First-principles data

trigonal Al2NbTi3C2 in P3m1, no. 156
functional: r2SCAN
compression modulus: 157 GPa

trigonal Ni5ErH6 in P3m1, no. 156
functional: r2SCAN
hyperbolic bandwidth: 0.00 eV
chroma C*: 13
L*: 69
a* (CIE 1976 L*a*b*): 9
CIELAB b*: 9
smallest principal plasma frequency ħω_p: 2.68 eV